Formula, Space group, System, Functional, Remark, Overall reaction energy per removed atom [eV]
six-coordinate site of α-AlF3(01-12), -, "reaction Al* + 3 F* + 2 Sn(acac)2(g) → Al vacancy + AlF(acac)2(g) + 2 SnF(acac)(g) at a top Al atom (originally bonded to 6 F), A = 1.92 nm² per surface cell", HSE06-D3(BJ)//r2SCAN+rVV10, r2SCAN+rVV10 missed its lab check on which materials etch, 3.74
(10-14) facet of MnCl2, -, "reaction Mn* + 2 Cl* + HI(g) → Mn vacancy + MnClI(g) + HCl(g) at a top Mn atom (originally bonded to 5 Cl), A = 1.58 nm² per surface cell", HSE06-D3(BJ)//r2SCAN+rVV10, r2SCAN+rVV10 missed its lab check on which materials etch, 2.85
"ZrO2(-111) (monoclinic, fluorinated surface, 18.0 F/nm²)", -, "reaction Zr* + 4 F* + 2 SiH4(g) → Zr vacancy + ZrH2F2(g) + 2 SiH3F(g) at a top Zr atom (originally bonded to 6 F; already out on the surface, 6.4 Å from its lattice site), 1.33 nm² supercell with the surface rebuilt", HSE06-D3(BJ)//r2SCAN+rVV10, "r2SCAN+rVV10 missed its lab check on which materials etch; the surface has many rebuilt forms, and lower ones may exist; the surface is metastable, as it has a lower form", 4.72
SnO2 bulk, P42/mnm, etch reaction SnO2(s) + 4 CH3SH(g) → Sn(SCH3)4(g) + 2 H2O(g), rev-vdW-DF2//r2SCAN+rVV10, only r2SCAN+rVV10 has a lab check's verdict, -0.13